## Sc3Pt2Au (No. 123)
PET-OMat-S (machine-learned potential) results
Voigt–Reuss–Hill shear modulus: 39.15 GPa
Young's modulus (Voigt–Reuss–Hill average): 106.0 GPa
single-crystal elastic constant C11: 158.1 GPa
single-crystal elastic constant C12: 106.4 GPa
single-crystal elastic constant C13: 99.23 GPa
single-crystal elastic constant C33: 157.7 GPa